Computed values

Calculations on SrIn₂ (#194) with phonons alone in PBEsol, at 300 K yield an electron MFP at 300 K of 22.6 nm.